DFT results

1. LaCuPb intermetallic (space group #186), under biaxial strain of -1.5% in the (10$\bar{1}$0) plane: vdW-DF-cx calculated band gap E$_g$ 0.00 eV
2. CoNi$_4$Al$_5$ intermetallic (space group #156), under biaxial strain of -2.4% in the (0001) plane: r²SCAN calculated band gap E$_g$ 0.00 eV
3. barium strontium iron oxide BaSrFe$_2$O$_6$ (space group #123), parallel spin configuration: HSE calculated band gap E$_g$ 0.00 eV
4. lanthanum silver sulfide La$_5$AgS$_8$ (space group #82), under biaxial strain of +0.8% in the (100) plane: HSE calculated band gap E$_g$ 2.48 eV
5. Cu$_4$Pb$_4$SSe$_4$Te (space group #2), under biaxial strain of -1.2% in the (100) plane: r²SCAN (remark: doubtful: the gap is so narrow that the bands may be crossed or inverted) calculated band gap E$_g$ 0.04 eV
6. Zr2PbP (space group P63/mmc): HSE calculated band gap E$_g$ 0.00 eV
7. MnCo3 (space group P-6m2): HSE calculated band gap E$_g$ 0.00 eV
8. Be$_2$HgS$_2$Te (space group #156): HSE calculated band gap E$_g$ 0.00 eV
9. indium aluminum carbide InAl$_2$C (space group #194): r2SCAN+rVV10 calculated band gap E$_g$ 0.00 eV
10. C6H8B2O4 (space group P-1), -1.2% biaxial strain in the (010) plane: HSE06+D3 calculated band gap E$_g$ 4.34 eV
11. Bi$_2$O$_2$Te (space group #139), +2.4% equibiaxial strain in (100), other strain components zero: GGA-PBEsol calculated band gap E$_g$ 0.00 eV
12. GeO$_8$Zr$_3$ (space group #121), uniaxially strained by +1.6% along [001]: GGA-PBEsol calculated band gap E$_g$ 4.08 eV
13. PbRuO3 (space group Pnma), at 8 GPa: r²SCAN calculated band gap E$_g$ 0.00 eV
14. Sr3Y2MoO9 (space group P-3m1): B1WC calculated band gap E$_g$ 3.13 eV
15. Ca$_6$P$_5$Sb (space group #157): BLYP (remark: doubtful: the gap is so narrow that the bands may be crossed or inverted) calculated band gap E$_g$ 0.10 eV
16. copper sulfide Cu$_2$S$_3$ (space group #166): HSE06+D3(BJ) calculated band gap E$_g$ 0.00 eV
17. As$_2$Ga$_3$InSb$_2$ (space group #156), +3.6% strain along [1$\bar{1}$00], no Poisson relaxation: GGA-PBEsol calculated band gap E$_g$ 0.00 eV
18. LaCoZn$_6$ intermetallic (space group #123): GGA-PBEsol (remark: not the ground state) calculated band gap E$_g$ 0.00 eV
19. Ir7Ni5 (space group Pmm2): HSE12s calculated band gap E$_g$ 0.00 eV
20. R-Nb$_2$O$_5$, uniaxially strained by -1.2% along [001]: HSE calculated band gap E$_g$ 3.68 eV; vs measured: unstrained Nb2O5 (phase not stated): band gap 3.4 eV (approximate)
21. ScRuCuSn intermetallic (space group #216): r²SCAN calculated band gap E$_g$ 0.00 eV
22. magnesium cadmium selenide MgCd$_3$Se$_4$ (space group #115): r²SCAN calculated band gap E$_g$ 1.47 eV
23. Mg3CdF8 (space group Cmmm), +3% biaxial strain in the (100) plane: DFT-LDA calculated band gap E$_g$ 4.48 eV
24. barium strontium lutetium oxide BaSr$_2$Lu$_2$O$_6$ (space group #139), in the unit cell of BaSr$_2$Sc$_2$O$_6$: GGA-PBEsol calculated band gap E$_g$ 2.24 eV